First-principles data

formula & symmetry & case & method & work function [eV] \\
\hline
ZrTiAs$_{2}$ (11$\bar{2}$0) surface & R3m, no. 160 & 7.3 Å thin film & GGA-PBEsol & 4.16 \\
Au$_{3}$Ag$_{4}$In$_{2}$ (100) surface & C2/m, no. 12 & 8.8 Å thin film & DFT-LDA & 4.37 \\
Co2PtNi2 & - & (10-11) film, about 9 Å thick (on the ordered crystal's own axes), with Fe for the outermost Co & HSE & 4.35 \\
Sc$_{4}$RhPd$_{3}$ (110) surface & P4/mmm, no. 123 & 4.5 Å thin film & r²SCAN & 3.47 \\
La2Cu2GeSn & P-6m2 & (11-20) surface, 6.6 Å film & DFT-LDA & 3.87 \\
Ba$_{2}$GeBi$_{2}$ (010) surface & C2/m, no. 12 & 4.6 Å thin film & r²SCAN & 3.01 \\
Nb2Rh & I4/mcm & (101) surface, 10.0 Å film & HISS & 4.22 \\
BaPdZnAl & R3m & (11-20) surface, 8.7 Å film & WC & 2.64 \\
Pt$_{2}$NiSi$_{4}$ (11$\bar{2}$0) surface & R$\bar{3}$m, no. 166 & 3.8 Å thin film & HISS & 5.10 \\
Co$_{5}$Pt$_{2}$ (001) surface & C2/m, no. 12 & 11.4 Å thin film & N12 & 4.29 \\
Ca$_{2}$PtAs$_{2}$ & - & (001) slab, ca. 10 Å thick, in the ordered crystal's own setting, outermost As sites occupied by P & DFT-LDA & 4.29 \\
Ti$_{4}$Mo (100) surface & I4/m, no. 87 & 7.2 Å thin film & r²SCAN+rVV10 & 3.83 \\